Simulation summary

[optB88-vdW//rev-vdW-DF2] HCOOH* → HCO* + OH* on C6H6-precovered Mo(321) (1.2 C6H6/nm²), 1.67 nm² cell (remark: the same calculation in rev-vdW-DF2 missed its lab check on clean surfaces' barriers; any barrier to entering the layer is left out): E_a,app (from the gas-phase reactant) = -1.65 eV
[harmonic transition-state theory on optB88-vdW//rev-vdW-DF2] the reaction MoOCl3* → MoCl3* + O* on Si-terminated Mo5Si3(110) (remark: the same calculation in rev-vdW-DF2 missed its lab check on barriers; the barrier may be far too high, as the path may not begin at the reactant's lowest pose): log10 of the reverse rate constant in s⁻¹ at 300 °C, per site at unit coverages = -3.7, reactive sticking coefficient at 300 °C (log10) = 0.0
[HSE06 on r²SCAN geometries] amorphous In-Ga-Zn oxide (In:Ga:Zn = 1:4:1), O atom (bonded to 2 Ga and 1 Zn at 1.82 to 2.00 Å), defect-free, quenched sample 5 (remark: such values missed their lab check; a learned potential made the glass): C_Q (e²qQ/h) of ¹⁷O = 6.00 MHz
[RPBE//r²SCAN+rVV10] fluorine-modified α-Al2O3(1-102) (8.2 O/nm² of the bare surface replaced, each by 2 F), reaction O(surface) + F2(g) → 2 F(surface) + 1/2 O2(g), 1.22 nm² cell (remark: not checked against measurements; a rebuilt layer, which a real surface needn't reach): mean energy change of the reaction on going from zero to this coverage = -4.83 eV
[r²SCAN+rVV10//rev-vdW-DF2] the reaction Ir(MeCp)(chd)* → Ir(MeCp)* + chd* on Ir(211) precovered with 5.5 H per nm², 1.82 nm² cell, chd: 1,3-cyclohexadiene (remark: the same calculation in rev-vdW-DF2 missed its lab check on clean surfaces' barriers; an adsorbate's ring lies on the surface, and has nearly left its metal): reaction barrier measured from the adsorbed reactant = 0.34 eV
[DFT (PBEsol)] chlorine grain-boundary diffusion along the CSL Σ5 (210)[001] symmetric tilt boundary in face-centred cubic rhodium (remark: the same calculation in r2SCAN missed its lab check): energy barrier for migration along [001] of the pair formed by Cl on a Rh site and a Rh vacancy = 1.27 eV, energy barrier for migration along [1-20] of the pair formed by Cl on a Rh site and a Rh vacancy = 1.97 eV, E_m of the Cl interstitial/interstitialcy along [001] = 0.47 eV, E_m of the Cl interstitial/interstitialcy along [1-20] = 1.25 eV
[DFT (PBEsol)] titanium silicide TiSi2 in Fddd, randomly distributed substitutional Ga on Si sites, 2.9 per 100 lattice sites, or 4% of the Si sites: crystal density = 4.29 g/cm^3, (V − V_perfect)/V_perfect at equal number of lattice sites (uncertainty ≥ 0.5 pp) = 0.8 %
[RPBE//r²SCAN+rVV10] F/α-cristobalite SiO2(101) at a coverage of 4.9 nm⁻², etch step (*O)3SiF + HF(g) + NH3(g) → (*O)2SiF2 + *OH + NH3(g) (HF breaking the Si-O back bond, with NH3 as the proton's relay), 1.63 nm² cell (remark: r2SCAN+rVV10 missed its lab check on barriers; a higher saddle may lie on the way; the saddle covers only a later part of the step): activation energy from the adsorbed state = 1.31 eV, transition-state energy relative to the separated reactants = 0.80 eV, maximum energy increase from any state to any later state along the reaction path, counting desorption = 1.31 eV
[r²SCAN on r²SCAN+rVV10 geometries] hydrogenated a-SiCN containing 21 atom % H (Si46N32C26H28 supercell), reaction Si-H + HCl → Si-Cl + H2 of one molecule with one Si-H bond, at one 1.49 Å bond picked for a low transition state, with the attacked Si bonded to 1 H and 3 C, and the leaving H to 1 Si (remark: barely checked against measurements; the glass is a bond-switching model; this glass's gap and easiest reactions may be those of defects; probably about 0.2 eV too low, to judge by coupled cluster on molecules): saddle-point energy (isolated molecule + pristine glass taken as zero) = 1.09 eV, barrier to reaction from the molecule's energetically most favourable state beside the bond = 1.03 eV
[rev-vdW-DF2] P on Mo's site in free-standing monolayer 2H-MoS2 (remark: a lower bound, as the guest's own compounds aren't counted; not checked against measurements): neutral formation energy, Mo-rich, with P from black P = 5.17 eV, neutral formation energy, S-rich, with P from black P = 2.49 eV
[ωB97M-V//ωB97X-D3(BJ)] gas-phase formation of SnCl4 and CH4 from Sn(CH3)Cl3 and HCl by protonolysis (remark: this method missed its lab check on activation energies): ΔH‡(298 K) relative to separated reactants on the singlet surface = 146.8 kJ mol⁻¹
[r2SCAN meta-GGA] interstitial C at the coincidence interface of Al-terminated θ-CuAl2(001) with TiN(001), one solute atom per 0.72 nm², matched at 1:4 surface cells, rotated by 0°, TiN strained by 0.3% and 0.3% (remark: this method missed its lab check; an idealized interface, with no sites tried inside the TiN): change in ideal work of separation per segregant atom, Rice-Wang thermodynamic model, segregant on the TiN fracture surface (negative if embrittling) = 1.12 eV, solute effect on work of separation, ΔW_sep per unit area, solute on the TiN cleavage surface = 0.25 J/m^2
[r2SCAN meta-GGA] amorphous In-Zn oxide (In:Zn = 1:2), O atom (bonded to 2 In and 2 Zn at 1.98 to 2.21 Å), defect-free, quenched sample 6 (remark: such values missed their lab check; a learned potential made the glass; the sign means little, as η is near 1): C_Q (e²qQ/h) of ¹⁷O = 2.75 MHz, EFG asymmetry parameter η = 0.97
[G0W0@ωB97X-D3(BJ)//ωB97X-D3(BJ)] gaseous SiMe(NMe2)2, name: bis(dimethylamido)(methyl)silicon (remark: not checked against measurements): binding energy of occupied level 19 counted down from the HOMO, degenerate levels counted once = 22.3 eV, binding energy of occupied level 20 counted down from the HOMO, degenerate levels counted once = 22.8 eV, binding energy of occupied level 21 counted down from the HOMO, degenerate levels counted once = 27.4 eV, binding energy of occupied level 22 counted down from the HOMO, degenerate levels counted once = 27.8 eV
[harmonic transition-state theory on r²SCAN+rVV10//rev-vdW-DF2] the reaction Zr(CH3)2Cp2* → Zr(CH3)2(Cp)* + (Cp)* on Al-terminated D023-ZrAl3(110) (remark: the same calculation in rev-vdW-DF2 missed its lab check on barriers; the barrier may be far too high, as the path may not begin at the reactant's lowest pose; the saddle is mainly another motion than the bond's breaking): log₁₀ of the forward rate constant k_f (s⁻¹) at 200 °C = -2.0, log₁₀ of the forward rate constant k_f (s⁻¹) at 300 °C = 0.6, log₁₀ of the forward rate constant k_f (s⁻¹) at 400 °C = 2.4, log10 of the reverse rate constant in s⁻¹ at 300 °C, per site at unit coverages = -6.9, reactive sticking coefficient at 300 °C (log10) = -10.8
[HSE06 on r²SCAN geometries] amorphous Ga-Zn-O with Ga:Zn = 1:1, O atom (bonded to 3 Ga; 2.60 Å from the defect) at an O vacancy (charge +2; the missing O was bonded to 2 Ga and 1 Zn; nearest metals Ga at 3.0 Å, Zn at 3.0 Å, Ga at 3.0 Å, Ga at 3.0 Å and Ga at 3.7 Å) (remark: such values missed their lab check; a learned potential made the glass; includes a lasting rearrangement of the glass): C_Q (e²qQ/h) of ¹⁷O = 4.26 MHz